Calculated properties

Calculations on interstitial W in monoclinic HfO2 (space group P21/c) (charge -1, spin 1/2, about C1 symmetry, nucleus: Hf with 7 O at 2.04 to 2.23 Å, 5.24 Å from the atom with the most spin) with DFT-HSE06 yield a net spin on the atom (in its Voronoi cell) of 0.009 electrons, a net p spin on the atom (in its PAW sphere) of 0.001 electrons and a net d spin on the atom (in its PAW sphere) of 0.009 electrons. Calculations on interstitial Y in diamond cubic Si (space group Fd-3m) (charge 0, spin 3/2, about Td symmetry, nucleus: Y with 10 Si at 2.56 to 2.84 Å, part of the defect and with the most spin) with PBEsol on HSE06 geometries (remark: the ground state is unsure; probably depends on the cell's size) yield a net spin on the atom (in its Voronoi cell) of 0.304 electrons. Calculations on the C-B pair (C$_{i}$–B$_{C}$) in 4H-SiC (4H polytype, charge 0, spin 1/2, on the quasi-cubic site of C, about Cs symmetry, nucleus: Si with 3 C at 1.86 to 1.88 Å and 1 B at 1.90 Å, 2.56 Å from the atom with the most spin) with DFT-HSE06 (remark: this charge is never the stable one) yield a net spin on the atom (in its Voronoi cell) of 0.069 electrons, a net s spin on the atom (in its PAW sphere) of 0.016 electrons, a net p spin on the atom (in its PAW sphere) of 0.037 electrons and a net d spin on the atom (in its PAW sphere) of 0.006 electrons.